Calculated properties

r2SCAN+U gives F8NiV (space group C2/m) an enthalpy of formation of -2.3 eV per atom.

r²SCAN predicts that Cs3Mo2Br9 (space group R3m) has an enthalpy of formation of -1.4 eV per atom.

r²SCAN predicts that ClNZn2 (space group Pna2_1) has an enthalpy of formation of -0.6 eV per atom.

r²SCAN predicts that Gd2CuO4 (space group I4/mmm) has an enthalpy of formation of -2.9 eV per atom.